DFT results

## PuIr3B2 (space group #191), biaxial ε∥ = +2.4%, (0001) plane
r²SCAN results
density of states within about 0.2 eV of the Fermi level: 0.360 states/eV per atom
spin polarisation near the Fermi level: 54.03 %
largest spin moment on one atom: 4.959 μB
energy relative to the unstrained cell: 23.10 meV/atom
mean in-plane stress, positive in tension: 11.07 GPa

## L21 Co2FeGa
HSE06 results
density of states within about 0.2 eV of the Fermi level: 0.720 states/eV per atom
spin polarisation near the Fermi level: -65.17 %
shear modulus (Hill average): 65.15 GPa
Young's modulus (Hill average): 160.3 GPa
elastic constant C11: 142.1 GPa
elastic constant C12: 77.44 GPa

## SrGeS3 (space group #221)
SCAN results
density of states within about 0.2 eV of the Fermi level: 0.460 states/eV per atom

## Fe6PtPdNi2 (space group #99), (001) biaxial strain, ε∥ = -4.5%, ε⊥ = 0
HSE06 results
density of states within about 0.2 eV of the Fermi level: 0.341 states/eV per atom
spin polarisation near the Fermi level: -43.21 %
largest spin moment on one atom: 3.244 μB

## SCOC (space group #139), uniaxial strain ∥ [110]: +3%
PBEsol results
density of states within about 0.2 eV of the Fermi level: 0.133 states/eV per atom
energy relative to the unstrained cell: 6.650 meV/atom
uniaxial stress, positive in tension: 4.184 GPa

## MnFe2MgN (space group #123), biaxial ε∥ = +1%, (001) plane
SOGGA results
density of states within about 0.2 eV of the Fermi level: 0.794 states/eV per atom
spin polarisation near the Fermi level: -34.57 %
largest spin moment on one atom: 1.514 μB
magnetocrystalline anisotropy (positive for an easy axis): -0.019 meV/atom
magnetocrystalline anisotropy per volume (positive for an easy axis): -0.278 MJ/m³
orbital moment of the most magnetic element: 0.031 μB

## ZrNb2N (space group P4/nmm)
LDA results
density of states within about 0.2 eV of the Fermi level: 0.746 states/eV per atom

## Co4PtAl5 (space group P4/mmm)
r²SCAN results
density of states within about 0.2 eV of the Fermi level: 0.296 states/eV per atom

## ScPt5In2 (space group #139), (001) biaxial strain, ε∥ = +1.5%, ε⊥ = 0
LDA results
density of states within about 0.2 eV of the Fermi level: 0.277 states/eV per atom

## Nb2MnFeIr2Al2 (space group P-4m2)
HSE06 results
remark: doubtful: the cell isn't fully relaxed
density of states within about 0.2 eV of the Fermi level: 0.200 states/eV per atom
spin polarisation near the Fermi level: 35.75 %
largest spin moment on one atom: 2.280 μB

## Fe3Pd (space group #71)
WC results
density of states within about 0.2 eV of the Fermi level: 0.760 states/eV per atom
mean Fermi velocity: 3.468 10⁵ m/s
spin polarisation near the Fermi level: -63.15 %
largest spin moment on one atom: 2.765 μB

## LiZr2Mo (space group #123)
PBEsol+SOC results
density of states within about 0.2 eV of the Fermi level: 1.178 states/eV per atom
mean Fermi velocity: 2.675 10⁵ m/s

## dimolybdenum nitride (space group #136)
r²SCAN results
density of states within about 0.2 eV of the Fermi level: 0.679 states/eV per atom

## AuCuGaAl (space group #216), keeping the NiCuGaAl lattice
r²SCAN results
density of states within about 0.2 eV of the Fermi level: 0.270 states/eV per atom
mean Fermi velocity: 7.870 10⁵ m/s

## Ti2Cu3 (space group #139), +2.25% shear deformation between [001] and [100]
PBEsol results
density of states within about 0.2 eV of the Fermi level: 0.920 states/eV per atom
spin polarisation near the Fermi level: -3.93 %
largest spin moment on one atom: 0.259 μB
energy relative to the unstrained cell: 1.642 meV/atom
shear stress: 1.739 GPa

## RhCo3Ag3Cu (space group #115), (110) biaxial strain, ε∥ = -2.25%, ε⊥ = 0
PBEsol results
density of states within about 0.2 eV of the Fermi level: 1.065 states/eV per atom
spin polarisation near the Fermi level: -67.77 %
largest spin moment on one atom: 1.711 μB
mean in-plane stress, positive in tension: -10.08 GPa

## FeCoPt (space group #194), pressure: 1.5 GPa
LDA results
density of states within about 0.2 eV of the Fermi level: 0.578 states/eV per atom
spin polarisation near the Fermi level: -46.60 %
largest spin moment on one atom: 2.660 μB

## B1 tantalum(IV) carbide, biaxial ε∥ = -1.6%, (001) plane
rVV10 results
density of states within about 0.2 eV of the Fermi level: 0.310 states/eV per atom
mean Fermi velocity: 9.700 10⁵ m/s
energy relative to the unstrained cell: 16.51 meV/atom
mean in-plane stress, positive in tension: -14.37 GPa

## MnFe6 (space group #12), uniaxial strain ∥ [010]: +3%
HSE06 results
remark: not the ground state; doubtful: it relaxed to a cell whose proportions differ from the given one's by over 8%
density of states within about 0.2 eV of the Fermi level: 0.421 states/eV per atom
spin polarisation near the Fermi level: -47.65 %
largest spin moment on one atom: 3.997 μB
energy relative to the unstrained cell: 8.380 meV/atom
uniaxial stress, positive in tension: 4.887 GPa

## Li3Ge (space group #225)
PBEsol results
density of states within about 0.2 eV of the Fermi level: 0.326 states/eV per atom
mean Fermi velocity: 7.668 10⁵ m/s
shear modulus (Hill average): 25.46 GPa
Young's modulus (Hill average): 61.38 GPa
elastic constant C11: 48.16 GPa
elastic constant C12: 28.03 GPa

## Cu3Co2PtNi2 (space group Fmmm)
r²SCAN results
density of states within about 0.2 eV of the Fermi level: 0.575 states/eV per atom
spin polarisation near the Fermi level: -54.88 %
shear modulus (Hill average): 76.28 GPa
Young's modulus (Hill average): 202.2 GPa
largest spin moment on one atom: 2.078 μB
Poisson's ratio (Hill average): 0.325

## MgScTa (space group #107)
MS0 results
density of states within about 0.2 eV of the Fermi level: 0.558 states/eV per atom
mean Fermi velocity: 2.699 10⁵ m/s

## NbCo4Pt (space group F-43m), +3% biaxial strain in the (001) plane
r²SCAN results
density of states within about 0.2 eV of the Fermi level: 0.937 states/eV per atom
spin polarisation near the Fermi level: -64.21 %
largest spin moment on one atom: 1.928 μB

## Zr3NbAl2C2 (space group #156), biaxial ε∥ = +2%, (0001) plane
LDA results
density of states within about 0.2 eV of the Fermi level: 0.387 states/eV per atom

## L12 yttrium trialuminide
PBEsol results
density of states within about 0.2 eV of the Fermi level: 0.305 states/eV per atom
mean Fermi velocity: 8.111 10⁵ m/s

## As2Te5 (space group #12)
LAK results
density of states within about 0.2 eV of the Fermi level: 0.068 states/eV per atom

## LaPtPO (space group #129)
TM results
density of states within about 0.2 eV of the Fermi level: 0.329 states/eV per atom

## FeTi2BiO6 (space group I4mm), on the lattice of ScTi2BiO6
PBEsol results
density of states within about 0.2 eV of the Fermi level: 0.579 states/eV per atom
spin polarisation near the Fermi level: -38.62 %
largest spin moment on one atom: 3.380 μB

## Hf4CrAlN2 (space group #187)
HSE06 results
remark: doubtful
density of states within about 0.2 eV of the Fermi level: 0.464 states/eV per atom

## Ti6RhPd (space group #200), keeping the V6RhPd lattice
OFR2 results
remark: doubtful: the average over energy may be far from the value at the Fermi level itself, and can even change the other way
density of states within about 0.2 eV of the Fermi level: 1.200 states/eV per atom

## ordered CoPdSb0.5As0.5 (space group #99)
PBEsol results
density of states within about 0.2 eV of the Fermi level: 0.202 states/eV per atom

## In4SbTe3S (space group #8)
GAM results
density of states within about 0.2 eV of the Fermi level: 0.260 states/eV per atom